{"compound": "Mn1 Rb1 Se2", "space_group": "I-4m2", "method": "HSE06", "remark": "doubtful: it includes the strain energy of another functional's geometry", "enthalpy of formation [eV per atom]": -0.85}